[DFT-LDA] Al2O2Se (space group #139): volume = 12.0 Å³/atom
[B3LYP+D3(BJ)] MgHg5S6 (space group #8): theoretical band gap = 1.10 eV